Simulation summary

We ran CCSD(T)//ωB97X-D3(BJ) on the gas-phase dissociation Si(O)MeF → SiMeF + O (remark: not checked against measurements) and found that its energy required to break the bond at T = 0 K is 6.19 eV.
We ran B2GP-PLYP-D3(BJ)//ωB97X-D3(BJ) on the gas-phase dissociation FeF2(CO)2 → FeF(CO)2 + F (remark: not checked against measurements; a ground state's spin is unsure; spin-contaminated) and found that its energy required to break the bond at T = 0 K is 4.76 eV.
We ran PBE0-D3(BJ)//ωB97X-D3(BJ) on the gas-phase dissociation PCl2(OtBu) → PCl2 + OtBu (remark: not checked against measurements) and found that its energy required to break the bond at T = 0 K is 3.49 eV.
When the dissociation of InH2Br into InHBr and H in the gas phase is calculated with CCSD(T)//ωB97X-D3(BJ) (remark: not checked against measurements), the energy required to break the bond at T = 0 K is 2.91 eV.
When the gas-phase dissociation W(vinyl)F5 → W(vinyl)F4 + F is calculated with r2SCAN-D4//ωB97X-D3(BJ) (remark: not checked against measurements), the energy required to break the bond at T = 0 K is 4.52 eV.
We ran CCSD(T)//ωB97X-D3(BJ) on the gas-phase fragmentation of Al(CF3) into atomic aluminum and CF3 (remark: not checked against measurements) and found that its energy required to break the bond at T = 0 K is 3.09 eV.
When the dissociation of NH2Cl into NHCl and H in the gas phase is calculated with B2GP-PLYP-D3(BJ)//ωB97X-D3(BJ) (remark: not checked against measurements), the energy required to break the bond at T = 0 K is 3.80 eV.
When the gas-phase dissociation Si(GeH3)F3 → SiF3 + GeH3 is calculated with r2SCAN-D4//ωB97X-D3(BJ) (remark: not checked against measurements), the energy required to break the bond at T = 0 K is 3.19 eV.
When the gas-phase dissociation CrO2Cl2 → CrO2Cl + Cl is calculated with ωB97M-V//ωB97X-D3(BJ) (remark: not checked against measurements; unsure, as CCSD(T) disagrees; the double hybrid and the other functionals disagree), the energy required to break the bond at T = 0 K is 2.74 eV.
We ran r2SCAN-D4//ωB97X-D3(BJ) on the gas-phase dissociation Ge(SiMe3)Cl3 → Ge(SiMe3)Cl2 + Cl (remark: not checked against measurements) and found that its energy required to break the bond at T = 0 K is 3.85 eV.
We ran ωB97M-V//ωB97X-D3(BJ) on cleavage of the As(SiH3)2–SiH3 bond in gas-phase As(SiH3)3 (remark: not checked against measurements) and found that its energy required to break the bond at T = 0 K is 2.89 eV.
When the gas-phase dissociation Si(NH2)(NMe2) → Si(NMe2) + NH2 is calculated with PBE0-D3(BJ)//ωB97X-D3(BJ) (remark: not checked against measurements), the energy required to break the bond at T = 0 K is 4.06 eV.
We ran CCSD(T)//ωB97X-D3(BJ) on the gas-phase dissociation SiF2BrI → SiF2Br + I (remark: not checked against measurements) and found that its energy required to break the bond at T = 0 K is 3.22 eV.
We ran PBE0-D3(BJ)//ωB97X-D3(BJ) on the gas-phase dissociation RuMeF3 → RuMeF2 + F (remark: not checked against measurements; a ground state's spin is unsure) and found that its energy required to break the bond at T = 0 K is 3.20 eV.
When the dissociation of CFCl into CCl and F in the gas phase is calculated with PBE0-D3(BJ)//ωB97X-D3(BJ) (remark: not checked against measurements), the energy required to break the bond at T = 0 K is 4.89 eV.
When the gas-phase dissociation SeEt2 → SeEt + C2H5 is calculated with r2SCAN-D4//ωB97X-D3(BJ) (remark: not checked against measurements), the energy required to break the bond at T = 0 K is 2.38 eV.